Computed values

Formula	Case	Functional	Remark	H incorporation energy per atom in the vacancy, referenced to H2 gas, charge 0 when empty and 0 when filled, Fermi level at the CBM (negative is favorable) [eV]	H incorporation energy per atom in the vacancy, referenced to H2 gas, charge +2 when empty and 0 when filled, Fermi level at the CBM (negative is favorable) [eV]
oxygen vacancy occupied by two hydrogen atoms in low-density amorphous InGaZnO4 (4.75 g/cm³)	site-averaged value	r²SCAN	a learned potential made the glass; not checked against measurements	0.11	-0.11